Computed values

Pb3PdSr [#107] by r2SCAN -> polycrystalline shear modulus in the Voigt-Reuss-Hill approximation 5.06 GPa, Young's modulus (Voigt–Reuss–Hill average) 14.70 GPa, second-order elastic constant C11 55.00 GPa, second-order elastic constant C12 52.50 GPa, second-order elastic constant C13 47.61 GPa, second-order elastic constant C33 65.99 GPa
ZrNi2Si [P63/mmc] by SevenNet-l3i5 (machine-learned potential) -> polycrystalline shear modulus in the Voigt-Reuss-Hill approximation 52.34 GPa, Young's modulus (Voigt–Reuss–Hill average) 142.5 GPa, second-order elastic constant C11 260.9 GPa, second-order elastic constant C12 167.2 GPa, second-order elastic constant C13 119.9 GPa, second-order elastic constant C33 220.6 GPa
ZnRbK3P2 [#160] by PET-MAD-S 1.6 (machine-learned potential) -> polycrystalline shear modulus in the Voigt-Reuss-Hill approximation 7.77 GPa, Young's modulus (Voigt–Reuss–Hill average) 20.43 GPa, second-order elastic constant C11 31.75 GPa, second-order elastic constant C12 11.25 GPa, second-order elastic constant C13 9.65 GPa, second-order elastic constant C33 40.94 GPa
MoNb [#44] by PET-OMAD-S (machine-learned potential) -> polycrystalline shear modulus in the Voigt-Reuss-Hill approximation 62.30 GPa, Young's modulus (Voigt–Reuss–Hill average) 169.4 GPa, ν (Hill average) 0.359, longitudinal sound speed in the polycrystalline material 5.436 km/s, polycrystalline transverse sound velocity 2.547 km/s, Debye temperature from elastic wave velocities 336.5 K; vs experiment: Nb0.5Mo0.5 (alloy, bcc, Im-3m): Debye temperature = 380 K (calorimetric)
CrCo [Pm-3m] by r2SCAN (remark: doubtful) -> polycrystalline shear modulus in the Voigt-Reuss-Hill approximation 70.58 GPa, Young's modulus (Voigt–Reuss–Hill average) 179.4 GPa, ν (Hill average) 0.271, longitudinal sound speed in the polycrystalline material 5.429 km/s, polycrystalline transverse sound velocity 3.043 km/s, Debye temperature from elastic wave velocities 439.4 K
W2Ba4SO7 [#12] by PET-MAD-S 1.6 (machine-learned potential) -> polycrystalline shear modulus in the Voigt-Reuss-Hill approximation 46.88 GPa, Young's modulus (Voigt–Reuss–Hill average) 123.8 GPa, ν (Hill average) 0.320, longitudinal sound speed in the polycrystalline material 4.860 km/s, polycrystalline transverse sound velocity 2.501 km/s, Debye temperature from elastic wave velocities 325.6 K
GaIn6P7 [#146] by PBEsol -> polycrystalline shear modulus in the Voigt-Reuss-Hill approximation 34.52 GPa, Young's modulus (Voigt–Reuss–Hill average) 88.76 GPa, second-order elastic constant C11 122.2 GPa, second-order elastic constant C12 46.12 GPa, second-order elastic constant C13 38.55 GPa
Mo3V [#225], 5 GPa by SevenNet-0 (machine-learned potential) -> polycrystalline shear modulus in the Voigt-Reuss-Hill approximation 23.37 GPa, Young's modulus (Voigt–Reuss–Hill average) 68.22 GPa, second-order elastic constant C11 355.6 GPa, second-order elastic constant C12 244.5 GPa, second-order elastic constant C44 11.92 GPa, ν (Hill average) 0.460
Au3Pd3V2 [#69] by MACE-MPA-0 (machine-learned potential) -> polycrystalline shear modulus in the Voigt-Reuss-Hill approximation 56.64 GPa, Young's modulus (Voigt–Reuss–Hill average) 151.0 GPa, ν (Hill average) 0.333, longitudinal sound speed in the polycrystalline material 4.175 km/s, polycrystalline transverse sound velocity 2.089 km/s, Debye temperature from elastic wave velocities 275.8 K
Al3InAsSb3 [#25], in the unit cell of InAl3PSb3 by r2SCAN -> polycrystalline shear modulus in the Voigt-Reuss-Hill approximation 31.60 GPa, Young's modulus (Voigt–Reuss–Hill average) 81.32 GPa, ν (Hill average) 0.287, longitudinal sound speed in the polycrystalline material 4.757 km/s, polycrystalline transverse sound velocity 2.600 km/s
Hg7S2Te5 [#160] by MACE-MPA-0 (machine-learned potential) -> polycrystalline shear modulus in the Voigt-Reuss-Hill approximation 13.68 GPa, Young's modulus (Voigt–Reuss–Hill average) 36.55 GPa, second-order elastic constant C11 59.37 GPa, second-order elastic constant C12 28.43 GPa, second-order elastic constant C13 22.87 GPa, second-order elastic constant C33 66.65 GPa
Ag2CdBr2I2 [P1] by PET-OMat-S (machine-learned potential) -> polycrystalline shear modulus in the Voigt-Reuss-Hill approximation 4.71 GPa, Young's modulus (Voigt–Reuss–Hill average) 12.31 GPa, ν (Hill average) 0.307, longitudinal sound speed in the polycrystalline material 1.889 km/s, polycrystalline transverse sound velocity 0.996 km/s, Debye temperature from elastic wave velocities 99.42 K
rhombohedral aluminum carbide by SevenNet-0 (machine-learned potential) -> polycrystalline shear modulus in the Voigt-Reuss-Hill approximation 84.40 GPa, Young's modulus (Voigt–Reuss–Hill average) 215.0 GPa, second-order elastic constant C11 288.7 GPa, second-order elastic constant C12 152.5 GPa, second-order elastic constant C13 59.53 GPa, second-order elastic constant C33 309.6 GPa
NbTaPbBaO6 [#216] by MACE-MPA-0 (machine-learned potential) -> polycrystalline shear modulus in the Voigt-Reuss-Hill approximation 58.65 GPa, Young's modulus (Voigt–Reuss–Hill average) 157.4 GPa, second-order elastic constant C11 275.9 GPa, second-order elastic constant C12 110.8 GPa, second-order elastic constant C44 46.54 GPa, ν (Hill average) 0.342
CuCoTi [#107] by MACE-MPA-0 (machine-learned potential) -> polycrystalline shear modulus in the Voigt-Reuss-Hill approximation 65.66 GPa, Young's modulus (Voigt–Reuss–Hill average) 174.8 GPa, ΔE relative to Cmcm 25.98 meV per atom, ν (Hill average) 0.331
BaZn2P2 [P-3m1] by PBEsol -> polycrystalline shear modulus in the Voigt-Reuss-Hill approximation 40.75 GPa, Young's modulus (Voigt–Reuss–Hill average) 101.6 GPa, second-order elastic constant C11 130.2 GPa, second-order elastic constant C12 29.89 GPa, second-order elastic constant C13 36.03 GPa
Mg2CsI5 [#5] by r2SCAN -> polycrystalline shear modulus in the Voigt-Reuss-Hill approximation 3.18 GPa, Young's modulus (Voigt–Reuss–Hill average) 8.27 GPa, ν (Hill average) 0.301, longitudinal sound speed in the polycrystalline material 1.737 km/s, polycrystalline transverse sound velocity 0.927 km/s
MoCa2O5 [#5] by SevenNet-0 (machine-learned potential) -> polycrystalline shear modulus in the Voigt-Reuss-Hill approximation 23.46 GPa, Young's modulus (Voigt–Reuss–Hill average) 63.28 GPa, ν (Hill average) 0.349, longitudinal sound speed in the polycrystalline material 5.443 km/s, polycrystalline transverse sound velocity 2.624 km/s, Debye temperature from elastic wave velocities 351.4 K
SnGePb4 [Cm] by PET-OMAD-S (machine-learned potential) -> polycrystalline shear modulus in the Voigt-Reuss-Hill approximation 11.85 GPa, Young's modulus (Voigt–Reuss–Hill average) 31.81 GPa, ν (Hill average) 0.343, longitudinal sound speed in the polycrystalline material 2.542 km/s, polycrystalline transverse sound velocity 1.244 km/s, Debye temperature from elastic wave velocities 125.0 K
Pt2Ta3ZrGe4 [#1], P1-type order, 50% pairs of dissimilar atoms by PET-OMAD-S (machine-learned potential) -> polycrystalline shear modulus in the Voigt-Reuss-Hill approximation 52.41 GPa, Young's modulus (Voigt–Reuss–Hill average) 143.2 GPa, highest Γ-point phonon frequency of the simulation cell 288.3 cm⁻¹, ΔE relative to the Cm configuration -0.855 meV per atom, ν (Hill average) 0.366, longitudinal sound speed in the polycrystalline material 4.333 km/s
Cd2GeSiP4 [I-4] by SevenNet-l3i5 (machine-learned potential) -> polycrystalline shear modulus in the Voigt-Reuss-Hill approximation 25.74 GPa, Young's modulus (Voigt–Reuss–Hill average) 68.20 GPa, second-order elastic constant C11 91.32 GPa, second-order elastic constant C12 54.44 GPa, second-order elastic constant C13 53.04 GPa, second-order elastic constant C33 81.18 GPa
Co3Ta4 [#191] by EAM (force field) -> polycrystalline shear modulus in the Voigt-Reuss-Hill approximation 44.37 GPa, Young's modulus (Voigt–Reuss–Hill average) 121.5 GPa, second-order elastic constant C11 247.7 GPa, second-order elastic constant C12 126.0 GPa, second-order elastic constant C13 86.23 GPa, second-order elastic constant C33 295.3 GPa
SrSbO3 [#12] by HSE06 (remark: doubtful: two programs disagree under PBEsol) -> polycrystalline shear modulus in the Voigt-Reuss-Hill approximation 53.32 GPa, Young's modulus (Voigt–Reuss–Hill average) 142.3 GPa, ν (Hill average) 0.335, longitudinal sound speed in the polycrystalline material 5.986 km/s, polycrystalline transverse sound velocity 2.985 km/s, Debye temperature from elastic wave velocities 411.0 K
HgCdSe2 [#160] by r2SCAN -> polycrystalline shear modulus in the Voigt-Reuss-Hill approximation 14.30 GPa, Young's modulus (Voigt–Reuss–Hill average) 39.24 GPa, second-order elastic constant C11 75.47 GPa, second-order elastic constant C12 41.70 GPa, second-order elastic constant C13 36.64 GPa, second-order elastic constant C33 79.47 GPa
PuIn2 [P6/mmm] by SevenNet-l3i5 (machine-learned potential) (remark: not the ground state) -> polycrystalline shear modulus in the Voigt-Reuss-Hill approximation 27.77 GPa, Young's modulus (Voigt–Reuss–Hill average) 80.48 GPa, second-order elastic constant C11 397.8 GPa, second-order elastic constant C12 335.9 GPa, second-order elastic constant C13 183.7 GPa, second-order elastic constant C33 287.9 GPa
MgGeO3 [R32] by rigid-ion Morse (force field) -> polycrystalline shear modulus in the Voigt-Reuss-Hill approximation 96.58 GPa, Young's modulus (Voigt–Reuss–Hill average) 249.1 GPa, second-order elastic constant C11 326.7 GPa, second-order elastic constant C12 139.3 GPa, second-order elastic constant C13 110.9 GPa, second-order elastic constant C33 401.6 GPa
HgGaSbTe [R3m] by PBEsol -> polycrystalline shear modulus in the Voigt-Reuss-Hill approximation 21.07 GPa, Young's modulus (Voigt–Reuss–Hill average) 54.83 GPa, second-order elastic constant C11 74.39 GPa, second-order elastic constant C12 29.43 GPa, second-order elastic constant C13 29.08 GPa, second-order elastic constant C33 91.34 GPa
NiCaBr6 [#148] by r2SCAN -> polycrystalline shear modulus in the Voigt-Reuss-Hill approximation 11.03 GPa, Young's modulus (Voigt–Reuss–Hill average) 29.16 GPa, second-order elastic constant C11 39.52 GPa, second-order elastic constant C12 14.94 GPa, second-order elastic constant C13 23.01 GPa
MnCo4Fe5 [#123] by MACE-MPA-0 (machine-learned potential) -> polycrystalline shear modulus in the Voigt-Reuss-Hill approximation 96.70 GPa, Young's modulus (Voigt–Reuss–Hill average) 245.9 GPa, second-order elastic constant C11 256.3 GPa, second-order elastic constant C12 142.6 GPa, second-order elastic constant C13 142.0 GPa, second-order elastic constant C33 247.8 GPa
Ni4Pt4CoFe [#99] by PET-OMat-S (machine-learned potential) -> polycrystalline shear modulus in the Voigt-Reuss-Hill approximation 80.79 GPa, Young's modulus (Voigt–Reuss–Hill average) 212.9 GPa, second-order elastic constant C11 326.7 GPa, second-order elastic constant C12 107.4 GPa, second-order elastic constant C13 161.0 GPa, second-order elastic constant C33 239.7 GPa
Zn2Ti6C [#225] by MACE-MPA-0 (machine-learned potential) -> polycrystalline shear modulus in the Voigt-Reuss-Hill approximation 47.15 GPa, Young's modulus (Voigt–Reuss–Hill average) 124.4 GPa, second-order elastic constant C11 147.5 GPa, second-order elastic constant C12 98.16 GPa, second-order elastic constant C44 72.59 GPa, ν (Hill average) 0.319
BaSiOSe2 [#19], in the unit cell of SrSiOSe2 by PBEsol -> polycrystalline shear modulus in the Voigt-Reuss-Hill approximation 21.11 GPa, Young's modulus (Voigt–Reuss–Hill average) 55.35 GPa, ν (Hill average) 0.311, longitudinal sound speed in the polycrystalline material 3.954 km/s, polycrystalline transverse sound velocity 2.070 km/s